We ran r²SCAN on the (01-12) surface of Nb4Ru in R-3m and found that its surface energy is 2.6 J/m².

When a (0001) slab of cesium hexafluorostannate (Cs2SnF6) in P-3m1, #164 is calculated with r²SCAN, the ionization potential is 8.2 eV.

We ran r²SCAN on Fe11VY in Imm2, #44 and found that its net magnetic moment is 1.9 μB per atom.

When CdS3Zn2 in Cmc2_1, #36 (temperature: 300) is calculated with HSE, the lattice thermal conductivity along c at 300 K by the Boltzmann equation in HSE06 is 13.67 W/(m K).

We ran r²SCAN on BFe5Sn2 in I4/mcm, #140 and found that its density is 7.97 g/cm³, its energy above competing phases is 276 meV/atom, its cohesive energy is 4.32 eV/atom and its states at Fermi level is 0.51 per eV per atom.

We ran r²SCAN on Au4Cd5Cs2 (010) in Fmmm, #69 and found that its surface energy is 0.3 J/m².

We ran r2SCAN+rVV10 on CuZn5 in P-62m, #189 and found that its shear modulus is 65 GPa and its Young's modulus is 165 GPa.

When Be4NaPt5 in P4/mmm, #123 is calculated with Ziman's formula (on r2SCAN's electron-phonon coupling, with PBEsol's spin-orbit correction), the rise of the phonon-limited resistivity with temperature at 300 K in r2SCAN, with any correction for spin-orbit coupling is 0.387 % per K.

We ran r²SCAN on Sc9Cd3O2 in P-3m1 and found that its bulk modulus is 85 GPa.

When ZnGaAsS in R3m (temperature: 300) is calculated with HSE, the lattice thermal conductivity along c at 300 K by the Boltzmann equation in HSE06 is 19.62 W/(m K).

We ran r2SCAN, from the optical spectrum on NiSiSr2 in P2_1/m, #11 and found that its plasma energy of the free electrons is 1.71 eV.

When BaCaMg in I4/mmm is calculated with r²SCAN (remark: the magnetic order is undecided), the largest atomic moment is 0.09 μB, the magnetisation is 0.04 T and the size of the spin polarisation at Fermi level is 7 %.

When jimboite (manganese orthoborate) is calculated with Boltzmann equation in the hybrid HSE06 (remark: without scattering by spins), the ratio of the lattice thermal conductivity in HSE06 at 300 K in the best direction to that in the worst is 1.12, the lattice thermal conductivity in HSE06 at 300 K in the worst direction is 3.39 W/(m K) and the mean lattice thermal conductivity at 300 K by the Boltzmann equation in HSE06 is 3.64 W/(m K).

When ordered BeSiAs0.5P1.5 in C2, #5 is calculated with r²SCAN, the volume is 17 Å³ per atom.

We ran r²SCAN on calcium metaniobate (CaNb2O6) in P2_1/c, #14 and found that its net magnetic moment is 0.0 μB per atom.

When Y6In2N in Fm-3m is calculated with r2SCAN, with independent particles, the film's extinction coefficient k at 193 nm is 1.92, the film's refractive index n at 193 nm is 1.01 and the thickness for an optical density of 3 at 193 nm is 59 nm.